1. W2RuCuAl4 in Pmm2, neutral Cu vacancy, 32-atom cell: DFT-r2SCAN mean outward relaxation of the nearest neighbours around the defect -0.028 Å, greatest distance moved by any host atom 0.154 Å